With r2SCAN+rVV10, we obtain for the reaction P-O + H2 → P-H + H-O of one molecule with one P-O bond in borophosphosilicate glass with three B and two P to 14 Si (modelled as Si28B6P4O75) (at one 1.57 Å bond picked as typical, with the attacked P bonded to 4 O, and the leaving O to 1 P and 1 Si at an angle of 128° to the bond) (remark: the glass is a bond-switching model) a computed gap of the cell at Γ (before the molecule comes) of 5.71 eV, a computed gap of the cell at Γ (with the molecule beside it, before it reacts) of 5.75 eV and a computed gap of the cell at Γ (in the product) of 5.64 eV.